DFT results

formula  symmetry  theory  remark  result
CaCr3O(PO4)3  P2_1/m, No. 11  HSE  the magnetic order is undecided  maximum magnetic moment on an individual atom 2.46 μB; magnetic polarization J 0.00 T; FM stabilisation energy against the most favourable competing order -2 meV per magnetic atom
Ti2VPd intermetallic  P4/mmm, No. 123  r²SCAN  -  maximum magnetic moment on an individual atom 1.28 μB; magnetic polarization J 0.00 T; Fermi-level spin polarization magnitude 0.00 %; FM stabilisation energy against the most favourable competing order -17 meV per magnetic atom